{"formula": "Hf0.5Zr0.5O2 (polar orthorhombic, No. 29) doped with Al on 3.12% of cation sites and H on 1.56% of anion sites", "case": "stress-free, one quasi-random Zr16Hf15AlO63H cell, single domain, axis 1 the long one and 3 along the polarization as counted from fluorite", "xc": "LDA", "remark": "not checked against measurements", "e33 [C/m2]": -1.75, "e31 [C/m2]": -1.27, "e32 [C/m2]": -1.54, "e15 [C/m2]": -0.18, "e24 [C/m2]": 0.75}
{"formula": "Hf0.5Zr0.5O2 (polar orthorhombic, No. 29) doped with La on 6.25% of cation sites and Cl on 3.12% of anion sites", "case": "stress-free, one quasi-random Hf15Zr15La2O62Cl2 cell, single domain, axis 1 the long one and 3 along the polarization as counted from fluorite", "xc": "r2SCAN+rVV10", "remark": "not checked against measurements", "e33 [C/m2]": -1.51, "e31 [C/m2]": -1.59, "e32 [C/m2]": -1.77, "e15 [C/m2]": -0.22, "e24 [C/m2]": 0.62}
{"formula": "polar orthorhombic (Pca21) HfO2 with Ho on 18.8% of the cation sites and compensating vacancies on 4.69% of the O sites", "case": "stress-free, one quasi-random Hf26Ho6O61 cell, single domain, axis 1 the long one and 3 along the polarization as counted from fluorite", "xc": "r2SCAN+rVV10", "remark": "not checked against measurements; the polar phase is strongly distorted", "e33 [C/m2]": -0.17, "e31 [C/m2]": 0.64, "e32 [C/m2]": -0.06, "e15 [C/m2]": 0.31, "e24 [C/m2]": 0.66}
{"formula": "polar o-ZrO2 co-doped on the cation sublattice with Ca (3.12%) and W (3.12%)", "case": "stress-free, one quasi-random Zr30CaWO64 cell, single domain, axis 1 the long one and 3 along the polarization as counted from fluorite", "xc": "LDA", "remark": "not checked against measurements", "e33 [C/m2]": -1.80, "e31 [C/m2]": -1.41, "e32 [C/m2]": -1.70, "e15 [C/m2]": -0.19, "e24 [C/m2]": 0.78}